DFT results

r2SCAN run on Na2TaNbSe4 (P-6m2, no. 187) finished: mean net atomic charge of Na from Bader analysis = 0.84 e, mean net atomic charge of Ta from Bader analysis = 1.45 e, mean net atomic charge of Nb from Bader analysis = 1.37 e, mean net atomic charge of Se from Bader analysis = -1.13 e
r²SCAN+U+rVV10 run on RbSrVBr6 (P-31c, no. 163) finished: Curie temp. = 0.77 K, mean-field ordering temperature = 1.0 K, Weiss temperature θ_W = 1.0 K, spin-wave bandwidth = 0.49 meV, spin-wave stiffness coefficient = 2.3 meV Å², micromagnetic exchange stiffness = 0.01 pJ/m
r2SCAN run on CaYZn2 (P4/mmm, no. 123) finished: volume = 23.2 Å³/atom
r2SCAN run on Mg4In5Sn (P4/mmm, no. 123) finished: mean net atomic charge of Mg from Bader analysis = 1.40 e, mean net atomic charge of In from Bader analysis = -1.11 e, mean net atomic charge of Sn from Bader analysis = -0.06 e
r2SCAN run on Ba2AcSbO6 (C2/m, no. 12) finished: ΔH_f = -2.81 eV/atom
r2SCAN run on V5Fe4Zn (P4/mmm, no. 123) finished: C11 = 233 GPa, C12 = 63.8 GPa, C13 = 74.4 GPa, C33 = 210 GPa, C44 = 107 GPa, C66 = 105 GPa
r²SCAN+rVV10 run on C14H10BrNO2 (Cc, no. 9) finished: CB effective mass m_e* at 5° from the a* direction = 6.0 m₀, m_e* at 5° from c = 30 m₀
r²SCAN+rVV10 run on Rb2AgBrCl3 (Amm2) finished: E_hull = 52 meV/atom, atomization energy per atom = 2.97 eV/atom, calculated density = 3.31 g/cm3